DFT results

Within r²SCAN+rVV10 with HSE06 band edges, a film of orthorhombic perovskite LaCrO3(100) on orthorhombic LaGaO3(100) is found to have a hole barrier from LaCrO3 into LaGaO3 of 0.946 eV and an electron barrier from LaGaO3 into LaCrO3 of -0.152 eV.
Within r²SCAN+rVV10, the rhombohedral MoB2(01-12)/hexagonal InN(0001)A interface, lattice match 2 is found to have a shortest film–substrate distance of 1.41 Å and an interface dipole barrier of 0.324 eV.
Within r²SCAN+rVV10 with HSE06 band edges, P63/mmc C(0001) on Pm-3m BaSnO3(100) (remark: this method failed a lab check: a barrier's change between two metals on one substrate) is found to have a Φ_Bn of 0.749 eV and a Φ_Bp of 1.84 eV.
Fm-3m NaI(100) on Fm-3m KBr(100), fit 2 was studied in r²SCAN+rVV10 with HSE06 band edges, where its hole barrier from NaI into KBr equals 0.854 eV and its electron barrier from KBr into NaI equals -0.194 eV.
a film of cubic LiBr(110) on M'-type GdTaO4(001) was studied in r²SCAN+rVV10 with HSE06 band edges (remark: 4f levels left out), where its hole barrier from LiBr into GdTaO4 equals 0.727 eV and its electron barrier from GdTaO4 into LiBr equals 1.26 eV.
Within DFT (r2SCAN), Ni on amorphous HfO2 (remark: a learned potential made the glass) is found to have a Φ_m,vac (separated metal slab) of 4.34 eV and an unrelaxed work of adhesion of 2.05 J/m^2.
a trigonal Ti2O(0001)/B3 AlSb(111)B stack was studied in r²SCAN+rVV10 with HSE06 band edges (remark: this method failed a lab check: a barrier's change between two metals on one substrate), where its Φ_Bn equals 1.30 eV and its Φ_Bp equals 0.253 eV.
Within r²SCAN+rVV10, Fm-3m Au(110) on P6/mmm VB2(10-11) is found to have a work of separation per unit area of 2.58 J/m^2, a shortest film–substrate distance of 2.20 Å and a contact potential difference Φ(Au) − Φ(VB2) of 0.270 eV.
Within DFT (r2SCAN), I in the Cu matrix (T = 500 K) is found to have a grain-boundary segregation free energy ΔG_seg of -1.30 eV, a segregation energy at the most favourable site of -1.49 eV and a solute misfit volume of 16.4 Å3.
Within r²SCAN+rVV10, a bilayer with PbFI on top of ZrNBr is found to have an interlayer binding energy per unit area of 11.2 meV Å⁻², an interfacial distance of 3.67 Å and an interfacial dipole step ΔV of -0.0293 eV.
Within r²SCAN+rVV10 with HSE06 band edges, Fm-3m BaF2(111) on P-3m1 BaMg2As2(0001) is found to have a hole barrier from BaF2 into BaMg2As2 of -6.18 eV and an electron barrier from BaMg2As2 into BaF2 of 1.08 eV.
the GaAsSb (Sb fraction 0.6875)/InAlAs (In fraction 0.25) heterojunction grown on InP(001) was studied in HSE06 + spin-orbit coupling, where its electron barrier from GaAs0.3125Sb0.6875 into In0.25Al0.75As equals 0.182 eV, its hole barrier from GaAs0.3125Sb0.6875 into In0.25Al0.75As equals 0.919 eV, its theoretical band gap E_g of GaAs0.3125Sb0.6875 equals 0.652 eV and its theoretical band gap E_g of In0.25Al0.75As equals 1.75 eV.